Q: What does r²SCAN+rVV10 give for a single Cu adatom on the Al(111) surface alloy with 25 at.% Ga in the outermost layer (remark: the adatom is metastable, as it's lower once it enters or rearranges the surface; the added element's arrangement is assumed)?
A: The energy change on exchange with a surface atom is -0.730 eV.